[HSE06] intermetallic Ca2MgIn6, (10-10) thin film, thickness ≈ 11 Å, indices referred to the ordered cell, Ga substituted for the outermost In: DOS within ~0.2 eV of EF = 0.320 states/eV per atom
[HSE06] intermetallic LaHf2Pd9 [#123], Pd-site Au (Au_Pd) (site 1 of 4), substitution level 1/18 (remark: doubtful: it includes the strain energy of another functional's geometry): substitutional energy = 1.1 eV
[r2SCAN+D4] (010) GaIn3N2As2 surface [#8], 3.8 Å thin film (remark: doubtful: it includes the strain energy of another functional's geometry): surface formation energy = 0.6 J/m²
[MACE-MPA-0 (machine-learned potential)] Fe3ZnAl4 [P4/mmm], neutral Al-on-Fe antisite (site 1 of 3), 32-atom cell, from the pure elements: ΔEf = 1.3 eV
[r²SCAN] Co5Si3 (cobalt silicide) [#193], Co-site Cu (Cu_Co) (8-fold site), substitution level 1/20 (remark: doubtful: the cells may be in different spin or electronic states, so their differences needn't come from the stated change): unit cell dimension a = 6.590 Å, length of lattice vector c = 4.665 Å, average nearest-neighbor distance at the 8-coordinate dopant site = 2.374 Å, change in cell volume per atom = 0.298 %
[optPBE-vdW] Ca2BiS (calcium bismuth sulfide) [#166], (11-20) surface, 6.0 Å thin film (remark: doubtful): DOS within ~0.2 eV of EF = 0.572 states/eV per atom
[PBEsol] Ta3Mo3C5N [P2]: K0 = 345 GPa
[vdW-DF2] As5P3 [#1]: mean atomic volume = 26 Å³ per atom